DFT results

Compound  Space group  Method  Calculated energy difference ΔE (absorption onset minus band gap) [eV]  Energy at which direct absorption first reaches 10 per micrometre [eV]  α_dir(589 nm) [per μm]  Photovoltaic efficiency limit of a 0.5 μm film from direct optical transitions [%]
KCu(SO₄)₂  #2  r2SCAN shifted to the HSE06 gap  0.03  2.24  0.00  19.2